Formula	Space group	System	Method	Remark	Formation energy E_f [eV]
Au5Ag	No. 123	point defect V_Au^0 (site 3 of 3), 24-atom cell, Ag-rich	HSE06 hybrid DFT	doubtful: it includes the strain energy of another functional's geometry	0.7
TaCu3Zn2	No. 123	point defect Zn_Cu^0 (14-fold site), 24-atom cell, from the pure elements	HSE06 hybrid DFT	doubtful: it includes the strain energy of another functional's geometry	0.2
MgTl2SnS4	No. 121	point defect S_i^0, 32-atom cell, from the pure elements	PET-MAD-S 1.6 (machine-learned potential)	-	1.1
In5Ga2P3As4	No. 8	point defect V_As^0 (site 2 of 4), 42-atom cell, from the pure elements	AM05	doubtful: it includes the strain energy of another functional's geometry	2.1
Ba4Nb3O10	No. 139	point defect V_Ba^0 (12-fold site), 34-atom cell, from the pure elements	GGA-PBEsol	-	2.9
Ba2CN2BrI	No. 8	point defect N_Br^0, 28-atom cell, from the pure elements	GGA-PBEsol	doubtful: it relaxed to a cell whose proportions differ from the given one's by over 8%	6.3
Ba8Bi5Te	No. 82	point defect Te_Bi^0 (site 2 of 2), 28-atom cell, from the pure elements	r2SCAN meta-GGA	-	-2.2
CaMgIn	No. 157	point defect V_Mg^0, 27-atom cell, from the pure elements	BLYP	doubtful: it includes the strain energy of another functional's geometry	0.9
Mg2OS	Pmmn	neutral S interstitial, 32-atom cell, from the pure elements	GGA-PBEsol	-	2.4
CaScHf2N4	No. 74	point defect V_N^0 (next to 2 Ca, 3 Hf and 1 Sc), 32-atom cell, from the pure elements	GGA-PBEsol	-	4.0
In4Al4As3Sb5	Fmm2	neutral Al vacancy (next to 2 As and 2 Sb), 32-atom cell, from the pure elements	vdW-DF3-opt2	doubtful: it includes the strain energy of another functional's geometry	2.6
Ti5Ru4Al	No. 123	point defect Ti_Al^0, 40-atom cell, from the pure elements	SevenNet-l3i5 (machine-learned potential)	-	0.9
Pt2NiCuAl2	No. 160	point defect H_i^0, 24-atom cell, from the pure elements	optB86b-vdW	doubtful: it includes the strain energy of another functional's geometry	0.2
Nb2Pt9Au	P4/mmm	neutral H interstitial, 24-atom cell, from the pure elements	r²SCAN+SOC	doubtful: it includes the strain energy of another functional's geometry	0.7
ordered Ga0.5Al0.5P0.75Sb0.25	No. 5	point defect Sb_Al^0, 32-atom cell, from the pure elements	WC	doubtful: it includes the strain energy of another functional's geometry	2.5
ZrS2Br2	-	neutral S-on-Br antisite in a sheet, 30-atom cell, from the pure elements	GGA-PBEsol	-	1.9
Ba2ScPbO6	Fm-3m	neutral Sc-on-Ba antisite, 30-atom cell, from the pure elements	r2SCAN meta-GGA	-	-2.0
SrScPt2In	No. 119	point defect C_i^0, 25-atom cell, from the pure elements	optB88-vdW	doubtful: it includes the strain energy of another functional's geometry	1.7
Ti2NbSn	No. 225	point defect V_Ti^0, 32-atom cell, from the pure elements	GGA-PBEsol	-	2.1
HfTaNb6	Amm2	neutral Ta-on-Nb antisite (site 2 of 4), 32-atom cell, from the pure elements	r2SCAN meta-GGA	-	0.0
Pd12CuSn6	R-3	neutral N interstitial, 38-atom cell, from the pure elements	r2SCAN meta-GGA	-	2.3
Hf3NbC4	No. 65	point defect C_i^0, 32-atom cell, from the pure elements	HSE06 hybrid DFT	doubtful: it includes the strain energy of another functional's geometry	4.5
HfZrCN	P4mm	neutral N-on-C antisite (next to 4 Hf and 2 Zr), 48-atom cell, from the pure elements	r2SCAN meta-GGA	-	-1.7
Zr3Ti2Pt3	No. 193	point defect V_Pt^0, 32-atom cell, from the pure elements	PET-MAD-S 1.6 (machine-learned potential)	-	4.0
ordered Ga1.5Al0.5NP	No. 38	point defect P_Al^0, 32-atom cell, from the pure elements	GGA-PBEsol	-	2.4
Rb2PdHg2Cl8	No. 12	point defect V_Hg^0, 26-atom cell, from the pure elements	rMS-RPBEl	doubtful: it includes the strain energy of another functional's geometry	1.0
Na2SnBr4	No. 65	point defect V_Br^0 (5-fold site), 28-atom cell, from the pure elements	r2SCAN meta-GGA	-	3.4
ordered Cd0.5Zn0.5S0.875Te0.125	No. 6	point defect Te_Cd^0 (site 4 of 4), 32-atom cell, from the pure elements	HSE06 hybrid DFT	doubtful: it includes the strain energy of another functional's geometry	3.5
AgGaTe2	P-4m2	neutral Ag vacancy, 32-atom cell, from the pure elements	r2SCAN meta-GGA	-	0.4
Si7Ge4Sn3	No. 8	point defect Sn_Si^0 (site 5 of 7), 42-atom cell, from the pure elements	HSE06 hybrid DFT	doubtful: it includes the strain energy of another functional's geometry	0.3
Rb2SiH5F	No. 107	point defect V_H^0 (site 1 of 2), 36-atom cell, from the pure elements	GGA-PBEsol	-	1.5
Zr2Ge	No. 157	point defect V_Ge^0 (site 1 of 2), 27-atom cell, Ge-rich	r2SCAN meta-GGA	-	3.6